Calculated properties

Compound  Case  Theory  Electron effective mass [m_e]
Sc2Bi2SeTe5  two-dimensional structure  DFT-PBEsol  0.17